DFT results

Compound; Symmetry; Functional; Remark; B0 [GPa]; experimental value
Li2SnGeN2O2; Pc; MACE-MPA-0 (machine-learned potential); -; 72; -
ZnCdSc4O8; R3m; MACE-MPA-0 (machine-learned potential); -; 115; -
Ba2SbVO6; Pm; PET-OMat-S (machine-learned potential); doubtful: it relaxed to a cell whose proportions differ from the given one's by over 8%; 64; -
Ag; -; SevenNet-l3i5 (machine-learned potential); -; 93; bulk modulus 105 GPa
Ni2GeSi; Pmc21; SevenNet-0 (machine-learned potential); -; 148; -
InGaAlBSb4; Cm; PET-MAD-S 1.6 (machine-learned potential); -; 54; -
Hf2TiMoSi8; P2; SevenNet-0 (machine-learned potential); -; 149; -
Sn2GeSeTe2; P3m1; PBE; -; 31; -
In4TeSeS2; Cm; PET-MAD-S 1.6+D3(BJ) (machine-learned potential); -; 26; -
Ge7C; P-43m; LDA; -; 89; -
Y3Sc2InN6; Cm; PET-OMAD-S+D3(BJ) (machine-learned potential); -; 178; -
Mg4SiGe; P4/mmm; PET-OMat-S (machine-learned potential); -; 60; -
Si; -; Tersoff (force field); -; 98; bulk modulus 98 GPa (cubic diamond, 298 K)
ZrHfGeSiO8; Pmmm; SevenNet-0 (machine-learned potential); -; 214; -
Si3Ge; P-4m2; r2SCAN; -; 91; -
Y2Sc3N5; Immm; PET-OMat-S (machine-learned potential); -; 174; -
TiTaGe2Si2; F222; MACE-MPA-0 (machine-learned potential); -; 170; -
Al4P3As; I212121; PBE; -; 79; -
CdHgTe2; P-4m2; PBE+D3; -; 39; -
Fe2PtPd; P4/mmm; EAM (force field); -; 190; -
BiSbSTe2; R3m; MACE-MPA-0+D3(BJ) (machine-learned potential); -; 33; -
MgSiO3; C2/m; MACE-MPA-0 (machine-learned potential); -; 124; MgSiO3 (enstatite, orthorhombic pyroxene): bulk modulus 107.8 GPa (298 K, adiabatic, isotropic average)
Mg5Zn2O7; R-3m; MACE-MPA-0 (machine-learned potential); -; 155; -
SnGe2SiO8; P2; PBE; -; 218; -
Sn2GeSiO8; P2/m; r2SCAN; -; 244; -
Ag3Al4; C2/m; MACE-MPA-0 (machine-learned potential); -; 83; -
NbW2Mo3; Cmm2; PBE; -; 258; -
Mg3Sn; Cmmm; PBE; -; 42; -
cubic SrTiO3; -; optB88-vdW; -; 179; bulk modulus 174.1 GPa (adiabatic)
L12 Ag3Au; Pm-3m; MACE-MPA-0 (machine-learned potential); -; 92; -
K4ZnAsP; R3m; MACE-MPA-0 (machine-learned potential); -; 15; -
CdHgSSe; P3m1; LDA; -; 63; -